{"formula": "Ta3Nb4N7", "sg": "No. 156", "case": "bismuth-on-tantalum substitution (site 3 of 3), with 16.7% bismuth", "xc": "r²SCAN", "remark": "doubtful", "net μ_spin per cell [μB]": 0.141, "largest local spin magnetic moment μ_spin [μB]": 0.025}
{"formula": "copper(II) orthovanadate", "sg": "No. 14", "case": "manganese-on-copper substitution (site 1 of 2), 1 of 6 replaced", "xc": "r²SCAN+rVV10", "remark": "not the ground state", "net μ_spin per cell [μB]": 8, "largest local spin magnetic moment μ_spin [μB]": 3.393}
{"formula": "copper(I) hexafluoroantimonate", "sg": "No. 148", "case": "neutral antimony-on-copper antisite defect, 32-atom host supercell", "xc": "HSE03", "net μ_spin per cell [μB]": 3.016, "largest local spin magnetic moment μ_spin [μB]": 0.815}
{"formula": "Cd6SSeTe4", "sg": "P3m1", "case": "neutral Cd vacancy (site 6 of 6), 36-atom cell", "xc": "r²SCAN", "remark": "doubtful: the moment doesn't fit the electron count, so bands are partly filled on this k-mesh", "net μ_spin per cell [μB]": 1.111, "largest local spin magnetic moment μ_spin [μB]": 0.199}
{"formula": "CrAsTe", "sg": "P213", "case": "neutral As-on-Cr antisite, 24-atom cell", "xc": "GGA-PBEsol", "net μ_spin per cell [μB]": 20.96, "largest local spin magnetic moment μ_spin [μB]": 2.897}
{"formula": "CsKNa2Te2", "sg": "No. 99", "case": "neutral potassium vacancy, 24-atom host supercell", "xc": "r²SCAN", "net μ_spin per cell [μB]": 0.993, "largest local spin magnetic moment μ_spin [μB]": 0.134}
{"formula": "In4N2PAs", "sg": "P-42m", "case": "Si substituting for P, 1 in 4", "xc": "GGA-PBEsol", "remark": "doubtful", "net μ_spin per cell [μB]": 0.244, "largest local spin magnetic moment μ_spin [μB]": 0.031}
{"formula": "Cd8S5SeTe2", "sg": "No. 25", "case": "manganese-on-cadmium substitution (site 1 of 6), 1 of 16 replaced", "xc": "vdW-DF2", "net μ_spin per cell [μB]": 4.996, "largest local spin magnetic moment μ_spin [μB]": 4.151}
{"formula": "P2WO8", "sg": "No. 2", "case": "hydrogen-on-oxygen substitution (site 4 of 6), 1 of 32 replaced", "xc": "r²SCAN", "net μ_spin per cell [μB]": 1}
{"formula": "BaIn2Te4", "sg": "No. 66", "case": "phosphorus-on-tellurium substitution (site 1 of 2), 1 of 16 replaced", "xc": "r²SCAN", "net μ_spin per cell [μB]": 1, "largest local spin magnetic moment μ_spin [μB]": 0.514}
{"formula": "CaAg2S2", "sg": "P-3m1", "case": "Hg substituting for Ag, 1 in 18", "xc": "SCAN+rVV10", "net μ_spin per cell [μB]": 0.925, "largest local spin magnetic moment μ_spin [μB]": 0.206}
{"formula": "Li2CoGeS4", "sg": "Pc", "case": "Fe substituting for Co, 1 in 4", "xc": "r²SCAN", "net μ_spin per cell [μB]": 13, "largest local spin magnetic moment μ_spin [μB]": 3.391}
{"formula": "copper zinc tin sulfide", "sg": "No. 121", "case": "tantalum-on-tin substitution, 1 of 4 replaced", "xc": "EV93", "remark": "doubtful: the moment doesn't fit the electron count, so bands are partly filled on this k-mesh", "net μ_spin per cell [μB]": 0.680, "largest local spin magnetic moment μ_spin [μB]": 0.498}
{"formula": "Ba2LaRuO6", "sg": "No. 2", "case": "germanium-on-oxygen substitution (site 2 of 3), 1 of 18 replaced", "xc": "r²SCAN+D3(BJ)", "remark": "not the ground state", "net μ_spin per cell [μB]": 7, "largest local spin magnetic moment μ_spin [μB]": 1.552}
{"formula": "FrCu3S2", "sg": "No. 164", "case": "neutral sulfur-on-copper antisite defect, 36-atom host supercell", "xc": "r²SCAN+D3(BJ)-ATM", "remark": "doubtful", "net μ_spin per cell [μB]": 0.484, "largest local spin magnetic moment μ_spin [μB]": 0.073}
{"formula": "SrLa2Ni9", "sg": "R-3m", "case": "neutral Sr-on-La antisite, 36-atom cell", "xc": "BEEF-vdW", "remark": "doubtful", "net μ_spin per cell [μB]": 3.534}
{"formula": "Mg3Cd3S5Te", "sg": "No. 8", "case": "arsenic-on-sulfur substitution (site 3 of 5), 1 of 15 replaced", "xc": "r²SCAN+D3(BJ)-ATM", "remark": "doubtful", "net μ_spin per cell [μB]": 1}
{"formula": "yttrium orthovanadate", "sg": "No. 141", "case": "aluminum-on-vanadium substitution, 1 of 6 replaced", "xc": "r²SCAN+rVV10", "net μ_spin per cell [μB]": 2, "largest local spin magnetic moment μ_spin [μB]": 0.374}
{"formula": "pentavanadium octasulfide", "sg": "No. 12", "case": "fluorine-on-sulfur substitution (site 2 of 3), 1 of 16 replaced", "xc": "r²SCAN", "net μ_spin per cell [μB]": 19, "largest local spin magnetic moment μ_spin [μB]": 1.958}
{"formula": "orthorhombic silver aluminum oxide", "case": "copper-on-aluminum substitution, 1 of 8 replaced", "xc": "mBEEF", "net μ_spin per cell [μB]": 2, "largest local spin magnetic moment μ_spin [μB]": 0.940}
{"formula": "InGa5PSb5", "sg": "P3m1", "case": "Zn substituting for Ga (site 1 of 5), 1 in 20", "xc": "r²SCAN", "remark": "doubtful: the moment doesn't fit the electron count, so bands are partly filled on this k-mesh", "net μ_spin per cell [μB]": 0.736, "largest local spin magnetic moment μ_spin [μB]": 0.056}
{"formula": "Y2ScInN4", "sg": "No. 25", "case": "neutral yttrium vacancy (site 2 of 2), 32-atom host supercell", "xc": "r²SCAN+D3(BJ)-ATM", "remark": "doubtful: the moment doesn't fit the electron count, so bands are partly filled on this k-mesh", "net μ_spin per cell [μB]": 2.165, "largest local spin magnetic moment μ_spin [μB]": 0.376}
{"formula": "palmierite-type Ba3Nb2O8", "sg": "No. 166", "case": "germanium-on-niobium substitution, 1 of 4 replaced", "xc": "AM05", "net μ_spin per cell [μB]": 1, "largest local spin magnetic moment μ_spin [μB]": 0.307}
{"formula": "CsMnAs", "sg": "No. 129", "case": "neutral cesium vacancy, 24-atom host supercell", "xc": "DFT-LDA", "net μ_spin per cell [μB]": 0.000, "largest local spin magnetic moment μ_spin [μB]": 3.112}
{"formula": "magnetite (ferrosoferric oxide)", "sg": "No. 227", "case": "phosphorus-on-oxygen substitution, with 12.5% phosphorus", "xc": "r²SCAN", "remark": "doubtful: the cells may be in different spin or electronic states, so their differences needn't come from the stated change", "net μ_spin per cell [μB]": 17}
{"formula": "Ruddlesden-Popper strontium orthotitanate", "sg": "No. 139", "case": "manganese-on-titanium substitution, 1 of 5 replaced", "xc": "GGA-PBEsol", "net μ_spin per cell [μB]": 3}
{"formula": "2H-SiC", "sg": "P63mc", "case": "Au substituting for Si, 1 in 36", "xc": "MS-PBEl", "remark": "doubtful: the moment doesn't fit the electron count, so bands are partly filled on this k-mesh", "net μ_spin per cell [μB]": 1.221, "largest local spin magnetic moment μ_spin [μB]": 0.241}
{"formula": "double perovskite La2MnNiO6", "sg": "No. 14", "case": "neutral oxygen self-interstitial, 40-atom host supercell", "xc": "EV93", "net μ_spin per cell [μB]": 20, "largest local spin magnetic moment μ_spin [μB]": 2.896}
{"formula": "stannite-type Cu2HgSiTe4", "case": "manganese-on-mercury substitution, 1 of 4 replaced", "xc": "r²SCAN", "net μ_spin per cell [μB]": 5, "largest local spin magnetic moment μ_spin [μB]": 4.507}
{"formula": "Cs2SnHgBr6", "sg": "No. 225", "case": "neutral tin self-interstitial, 40-atom host supercell", "xc": "r²SCAN", "remark": "doubtful: the moment doesn't fit the electron count, so bands are partly filled on this k-mesh", "net μ_spin per cell [μB]": 1, "largest local spin magnetic moment μ_spin [μB]": 0.434}
{"formula": "In2CrAlO6", "sg": "No. 146", "case": "fluorine-on-oxygen substitution (site 2 of 2), with 8.33% fluorine", "xc": "r²SCAN", "net μ_spin per cell [μB]": 6.952, "largest local spin magnetic moment μ_spin [μB]": 3.150}
{"formula": "B6As5Sb", "sg": "No. 6", "case": "neutral arsenic vacancy (site 4 of 5), 48-atom host supercell", "xc": "TASK", "net μ_spin per cell [μB]": 1.018, "largest local spin magnetic moment μ_spin [μB]": 0.254}